Simulation summary

## gaseous NiCl2(py), name: dichloro(pyridine)nickel
G0W0@ωB97X-D3(BJ)//ωB97X-D3(BJ) results
remark: not checked against measurements
IE of occupied level 25, numbered from the top with degenerate levels merged: 15.0 eV
IE of occupied level 26, numbered from the top with degenerate levels merged: 15.0 eV
IE of occupied level 27, numbered from the top with degenerate levels merged: 15.6 eV
IE of occupied level 28, numbered from the top with degenerate levels merged: 15.8 eV
IE of occupied level 29, numbered from the top with degenerate levels merged: 15.9 eV
IE of occupied level 30, numbered from the top with degenerate levels merged: 17.1 eV

## zero-bias junction of FE HfO<sub>2</sub>(001) (Pca2_1) with C-terminated TiC(111) on both sides, 8 cation planes thick, rock-salt TiC strained to fit the film, single domain, polarization counted from cubic fluorite
LDA on r2SCAN+rVV10 geometries results
remark: not checked against measurements; an electrode reconstructed; an interface reacted
out-of-plane electric field E<sub>z</sub> inside the film (negative if antiparallel to P): 6.4 MV/cm

## loss of O⁻ from MoO<sub>2</sub>Cl<sub>2</sub>(OH<sub>2</sub>) on gas-phase electron attachment to leave neutral MoOCl<sub>2</sub>(OH<sub>2</sub>)
CCSD(T)//ωB97X-D3(BJ) results
remark: not checked against measurements; some of this molecule's thresholds have a large triples correction
reaction threshold energy from thermochemistry at 0 K: 4.41 eV

## Al2O3 on In0.5Ga0.5As(110), As dangling bond (backed by two Ga and one In) with added F (charge 0; 0.3 Å into the amorphous Al2O3 from the interface; nearest its centre are As at 1.8 Å, F at 1.8 Å and Ga at 2.3 Å) in a stack
PBEsol on HSE06 geometries results
remark: atoms' shifts narrowly missed their lab check; one small model of the interface; the alloy is an ordered stand-in; the passivant doesn't stay bonded at the defect; the defect has rebonded away from its first site
defect-induced initial-state ΔE<sub>B</sub>(O 1s) for one atom at a distance of 4.1 Å from the defect center: -0.17 eV
defect-induced initial-state ΔE<sub>B</sub>(Al 2p) for one atom at a distance of 4.2 Å from the defect center: -0.23 eV
defect-induced initial-state ΔE<sub>B</sub>(O 1s) for one atom at a distance of 4.5 Å from the defect center: -0.34 eV
initial-state Al 2p core-level shift (CLS) in binding energy due to the defect for a single atom at 4.5 Å from its centre (lower in value of 2 inequivalent sites there): -0.20 eV
defect-induced initial-state Al 2p binding-energy shift for one atom 4.5 Å from the defect center (higher-valued of 2 site types at that distance): -0.03 eV

## adsorbate-free Rh(111) surface, ordered monolayer of the alcohol C8H18O (R-OH → RO* + ½ H2, R = octyl), molecules packed at 5.36 per nm², 1 to a cell
optB88-vdW on rev-vdW-DF2 geometries results
remark: this kind of calculation missed its lab check; such changes were mostly too negative; noisy by about 0.05 eV
WF shift vs. uncoated substrate: -1.61 eV

## Si dangling bond with one Ge, one O and one Si neighbour near the interface of HfO<sub>2</sub>/SiO<sub>2</sub> on (001)-oriented Si<sub>0.5</sub>Ge<sub>0.5</sub> strained to Si, 0.4 Å into the Si0.5Ge0.5 from interface 4, the lower (001) face of Si0.5Ge0.5 against SiO2, total charge 0, reaction: Si-H + H2O → Si-OH + H2
r2SCAN + transition-state theory with a kT/h prefactor results
remark: one path at one site in one model; the products have a lower arrangement; not checked against measurements
log10 of the reverse-reaction rate per second with zero-point vibrational energy correction, 125 °C: -4.9
log10 of the reverse-reaction rate per second with zero-point vibrational energy correction, 400 °C: 2.6

## aluminum nitride (AlN), Au incorporated on the Al sublattice (Au<sub>Al</sub>), charge state -1, total spin 1/2, approximate point group C3v
PBEsol on HSE06 geometries results
combined contribution of all aluminum atoms to the net spin magnetisation: 0.04 electrons
combined contribution of all gold atoms to the net spin magnetisation: 0.35 electrons
combined contribution of all nitrogen atoms to the net spin magnetisation: 0.60 electrons

## the reaction CH3OH* → CH3O* + H* on Ru(10-15) precovered with 1.2 chd per nm², 1.69 nm² cell, chd: 1,3-cyclohexadiene
rev-vdW-DF2 results
O-H bond length in the transition state (breaking bond): 1.37 angstrom
magnitude of the imaginary vibrational wavenumber at the saddle point, slab kept rigid: 1077 cm^-1
total net Bader charge of the adsorbed species in the TS geometry: -0.34 e
ZPE(TS) − ZPE(reactant state): -0.21 eV

## unsaturated bond on three-coordinate Si (nearest neighbors Ge, O and Si) near the boundary between SiO<sub>2</sub> and the (001) face of Si<sub>0.5</sub>Ge<sub>0.5</sub> strained to the lattice parameter of Si, 0.7 Å into the Si0.5Ge0.5 from interface 2, total charge 0, reaction: Si• + H2 → Si-H + H
r2SCAN results
remark: one path at one site in one model; the same calculation in HSE06 missed its lab check
reaction energy ΔE<sub>r</sub> with non-interacting reactants and non-interacting products: 1.32 eV

## CH<sub>3</sub>OH(ads) → CH<sub>3</sub>O(ads) + H(ads) on Mo(321) at a N(CH<sub>3</sub>)<sub>2</sub> precoverage of 3.6 nm⁻², lateral cell area: 1.11 nm²
harmonic transition-state theory on rev-vdW-DF2 results
remark: this method missed its lab check on clean surfaces' barriers
decadic logarithm of the forward rate coefficient in s⁻¹ at 200 °C: 12.1
decadic logarithm of the forward rate coefficient in s⁻¹ at 300 °C: 12.2
decadic logarithm of the forward rate coefficient in s⁻¹ at 400 °C: 12.3
log10 k<sub>b</sub> (s⁻¹ per site, unit coverages) at 300 °C: -4.0

## amorphous mixed oxide of indium, gallium and zinc in the atomic proportions 2:1:2, nearest metal to an H on metal at an O vacancy holding one H (charge -1; with two electrons trapped on metals)
HSE06 ΔSCF on r2SCAN geometries results
remark: not checked against measurements; a learned potential made the glass; without the cell's charged background, about 0.2 eV higher per unit of positive charge; most sites may ionize in a larger cell; some sites include a lasting rearrangement of the glass; most sites are probably less stable than at charge +1
Ga 2p core-level shift (CLS) averaged over 7 Ga sites and referenced to the mean Ga binding energy in the defect-free film: 0.01 eV
Ga 2p binding energy minus its mean value in the defect-free film (minimum over 7 Ga sites): -0.29 eV
Ga 2p chemical shift with respect to the average Ga 2p binding energy in the defect-free film, highest of 7 sites where that atom is gallium: 0.25 eV
mean Ga 2p binding-energy shift of the 4 sites coordinated by 3 O and 1 H, referenced to the mean for Ga in the defect-free film: 0.03 eV
mean Ga 2p binding-energy shift of the 3 sites coordinated by 4 O and 1 H, referenced to the mean for Ga in the defect-free film: -0.02 eV

## BP (F-43m) with 6.25% of the B atoms replaced by Be (2.7×10²¹ cm⁻³), neutral dopants in a periodic supercell, undoped r2SCAN lattice parameters, without SOC
HSE06 on r2SCAN geometries results
remark: not checked against measurements
penetration of the Fermi level into the valence band of the impurity-free host with as many holes in a uniform negative background: 0.577 eV

## reaction Pt(CH3)2(cod)(g) + 25/4 O2(g) → Pt(s) + 10 CO(g) + 13/2 H2(g) + 5/2 H2O(g), cod: 1,5-cyclooctadiene
rev-vdW-DF2 results
remark: this method missed its lab check, putting depositions too far uphill
ΔE<sub>el</sub> for the reaction: -12.72 eV
Δ<sub>r</sub>G at 200 °C, p<sub>i</sub> = 1 bar for every gas: -22.59 eV
Δ<sub>r</sub>G at 300 °C, p<sub>i</sub> = 1 bar for every gas: -24.30 eV
Δ<sub>r</sub>G at 400 °C, p<sub>i</sub> = 1 bar for every gas: -26.02 eV

## SiO<sub>2</sub>(101) surface in the α-cristobalite phase with a silanol number of 4.9 OH/nm² (single silanols), etch step (*NH)SiF2(CH3) + H2O(g) → *NH2 + SiF2(CH3)(OH)(g) (H2O breaking the last Si-N back bond), 1.63 nm² slab model
HSE06-D3(BJ)//r2SCAN+rVV10 with a ωB97M-V cluster correction results
remark: not checked against measurements
E<sub>ads</sub> = E(surface + reactant) − E(surface) − E(reactant): -0.65 eV
reaction energy ΔE<sub>r</sub> (free reactants → free products): -0.18 eV
reaction energy before product desorption (relative to isolated reactants): -0.64 eV
energy required to desorb the volatile reaction product: 0.45 eV

## amorphous mixed oxide of indium, gallium and zinc in the atomic proportions 1:2:1, O atom (bonded to 3 Ga; to 2 Ga and 1 Zn without the defect; 1.64 Å from the defect) at an O vacancy with one H 3.9 Å away (charge -1; as H on metal; the missing O was bonded to 2 Ga and 1 Zn; the metals nearest to the vacant site are Ga at 1.3 Å, Ga at 2.1 Å, In at 2.1 Å, Ga at 3.3 Å and Ga at 3.4 Å)
LAK on r2SCAN geometries results
remark: such values missed their lab check; a learned potential made the glass; metals trap two of the electrons, and in HSE06 such forms are almost never as stable as charge +1
¹⁷O quadrupolar coupling constant C_Q: 5.80 MHz

## hydroxylated (0001) surface of wurtzite ZnO with 5.6 bridging OH groups per nm², C atom (in C9H21O3Ti; bonded to 3 H and C; one of 6 alike) of the adsorbed product of the step O-H* + Ti(OiPr)4 → O-Ti(OiPr)3* + iPrOH, areal coverage of 0.92 per square nanometer
r2SCAN on r2SCAN+rVV10 geometries results
remark: the slab has an unscreened polarization field; the product may have lower forms
ground-state partial charge on C from Bader analysis: -0.02 e
atoms-in-molecules (AIM) charge on C with the core vacancy present and its charge counted: -1.11 e
Bader electron gain ΔN of the adsorbate in response to core ionization (overestimates the transferred charge): 0.13
CLS_max − CLS_min for C 1s over like atoms (initial state): 0.65 eV

## adsorbate-free Cu(100) surface, ordered monolayer of the alkyne C8H6 (R-C≡CH → RCC* + ½ H2, R = phenyl), molecules packed at 5.26 per nm², 2 to a cell
BEEF-vdW on rev-vdW-DF2 geometries results
remark: not checked against measurements
grafting energy per molecule from the vapour onto the ungrafted surface (favourable when negative): -0.56 eV
WF of the uncoated surface: 4.74 eV

## monoclinic hafnium oxide, Ti-F pair (Ti<sub>Hf</sub>–F<sub>O</sub>), O site in a shell of 3 Hf, mean radius 2.08 Å, charge states 0 and -1 with net moments of 1 μB and 2 μB respectively
DD-r2SCAN results
charge-state transition level (0/-) referenced to the VBM: 5.28 eV
charge-state transition level (0/-) under the CBM: 1.30 eV

## reactant complex of the gas-phase reaction Hf(CH3O)(MeCp)2(CH3) + Si(O)(OSiH3)2 → Hf(OSi(CH3)(OSiH3)2)(CH3O)(MeCp)2, singlet; second reactant: a molecular model of a silanone, which is an Si=O; surface modeled: silica
PW6B95-D3(BJ)//ωB97X-D3(BJ) results
remark: not checked against measurements
enthalpy relative to the separated reactants at 298 K: -106.7 kJ/mol

## anatase-type TiO<sub>2</sub> with a clean exposed (101) plane, ordered monolayer of the carboxylic acid C12H24O3 (R-COOH → RCOO* + H*, R = 11-hydroxyundecyl, H* on a surface anion), molecules packed at 5.17 per nm², 2 to a cell
optB88-vdW on rev-vdW-DF2 geometries results
remark: this kind of calculation missed its lab check; such changes were mostly too negative
coating-induced vacuum level shift without band bending: -0.09 eV

## (111) surface of β-PbF<sub>2</sub>, reaction Pb* + 2 F* + pyridine(g) → Pb vacancy + PbF2(py)(g) (py = pyridine) at a top Pb atom (originally bonded to 7 F), A = 1.35 nm² per surface cell
RPBE//r2SCAN+rVV10 results
remark: not checked against measurements; the vacancy's form may be peculiar to r2SCAN+rVV10
overall reaction energy per atom removed: 2.34 eV

## thermal ALD of CoAl on Al/Co-terminated CoAl(110) from Co(EtCp)2, then Al(N(CH3)2)3, then H2, doses: 10 Pa for 2 s then 100 Pa for 10 s then 100 Pa for 10 s, with 5 s purges
a mean-field microkinetic model on rev-vdW-DF2 (worse than guessing on published processes) results
remark: this model missed its lab check; the model has no sink for the precursor's carbon, so any that stays limits growth; no growth of CoAl, with solid AlN favoured; that may be false, as this functional puts deposition too far uphill
net growth per cycle of aluminum at a deposition temperature of 100 °C: 0.00 atoms/nm²
net growth per cycle of cobalt at a deposition temperature of 100 °C: 0.00 atoms/nm²

## zircon-type ZrSiO<sub>4</sub>, vacancy-F pair (V<sub>O</sub>–F<sub>O</sub>), charge +3, atom: Zr with 7 O at 2.10 to 2.29 Å and 1 F at 2.22 Å, 2.2 Å from the defect
r2SCAN ΔSCF results
remark: such values missed their lab check, which had only other elements
Zr 3d BE shift vs. pristine crystal: 0.89 eV
initial-state component of the zirconium 3d XPS chemical shift, referenced to the defect-free host: 0.79 eV
final-state term of the Zr 3d CLS (referenced to the defect-free bulk): 0.10 eV

## H atom on the mixed Al/Ni-terminated NiAl(110) surface bearing 3.2 PF<sub>3</sub>/nm², lateral cell area: 0.94 nm²
rev-vdW-DF2 results
net adsorbate charge (Bader partitioning of the electron density): -0.40 e
ΔΦ<sub>ads</sub>: -0.02 eV
highest harmonic vibrational frequency of the adsorbate: 1104 cm^-1